Calculated properties

DFT-HSE06 gives Ca₂SiO₄ (C2/c) a calculated band gap of 6.0 eV.

DFT-r2SCAN gives EuAg₂ (Imma) a nearest neighbours (Ag–Ag) of 2.78 Å and a nearest neighbours (Eu–Ag) of 3.28 Å.